According to r²SCAN, CaScIn2 (space group P4/mmm) has an interband ε_2 at 3 eV of 11 and an interband ε_2 at 5 eV of 5.3. According to r²SCAN, trigonal Al2 C2 La1 (space group P-3m1) has an interband ε_2 at 0.5 eV of 0.00, an interband ε_2 at 0.75 eV of 0.06, an interband ε_2 at 1 eV of 0.39, an interband ε_2 at 1.25 eV of 1.9, an interband ε_2 at 1.5 eV of 4.5 and an interband ε_2 at 2 eV of 5.4.